Simulation summary

Crystal, Symmetry, Case, Theory, Remark, Result
C3H9Cl3MnN2O2, "Pca2_1, orthorhombic", "(100) surface plane, terminated by H over H", r2SCAN+U+rVV10, -, calculated energy gap at the surface 4.06 eV
MnF5, "P2_1, monoclinic", "(021) surface plane, terminated by F over a half-occupied layer of F, F, F (out of MnF), a half-occupied layer of F, Mn, a half-occupied layer of F, F, MnF3 (out of MnF4) and F and, on the other side, terminated by F (out of MnF4) over a half-occupied layer of F, a half-occupied layer of F, Mn (out of MnF), a half-occupied layer of F and F", r2SCAN+rVV10, "The electron affinity lies outside the usual range, so it may be wrong", average surface energy 0.13 J m-2; half the trace of the mean surface stress tensor (tensile positive) -0.1 N/m
Ba2SiP2, "P2_1/c, monoclinic", "(001) surface plane, terminated by Si over Ba, from the bulk band edges", r2SCAN+rVV10, -, valence band maximum below the vacuum level 2.97 eV
V1.75Nb0.25O5, "C2/c, monoclinic", random solid solution, DFT-r2SCAN, -, mixing enthalpy 4.9 meV/atom; ΔH_mix/[x(1 − x)] 0.158 eV per shared site; crystal density 4.36 g/cc; (V − V_Vegard)/V_Vegard 0.5 %
rock-salt strontium monoxide, -, one cation vacancy plus one anion vacancy, RPA+ on HSE06's orbitals, not checked against measurements, "formation energy for well-separated, fully charged defects 5.40 eV"
K2CdO2, "Pbcn, orthorhombic", point defect V_{O}, r2SCAN with HSE06 band edges, further charges may be stable, trap level E_t − E_v (2+/+) 1.04 eV; trap depth E_c − E_t (2+/+) 1.69 eV; trap level E_t − E_v (+/0) 1.68 eV; trap depth E_c − E_t (+/0) 1.05 eV
Mn3B4, Immm, "(112) surface, ending in B over MnB", DFT-r2SCAN, -, on-site magnetic moment μ of the outermost Mn atoms 2.82 Bohr magnetons
Sc3SiS2, "Immm, orthorhombic", "(011) surface plane, terminated by Sc over Si and, on the other side, terminated by S over Sc and S", DFT-r2SCAN, -, average surface energy 1.26 J m-2; half the trace of the mean surface stress tensor (tensile positive) 0.7 N/m
K2AgSb, "Cmcm, orthorhombic", "point defect O_{Sb}, in the growth that favours it most", r2SCAN+rVV10 with HSE06 band edges, further charges may be stable, E_form (E_F at midgap) 1.86 eV
Y3Mg3PdGa2, "P-62m, hexagonal", "(10-10) surface plane, terminated by Ga over Y and, on the other side, terminated by Mg over YMgPd", DFT-r2SCAN, -, average surface energy 1.28 J m-2; half the trace of the mean surface stress tensor (tensile positive) 0.8 N/m
orthorhombic La2TiO5, -, "point defect Mg_{La}, site 4c at 0.1 0.25 0.22, in the growth that favours it most", r2SCAN with HSE06 band edges, further charges may be stable, E_form (E_F at midgap) 1.59 eV
Ag3BiO3, "I4_1, tetragonal", "point defect V_{O}, site 8b at 0.04 0.91 0.66, in equilibrium with the phases into which the crystal would decompose", r2SCAN with HSE06 band edges, further charges may be stable, E_form (E_F at midgap) 1.94 eV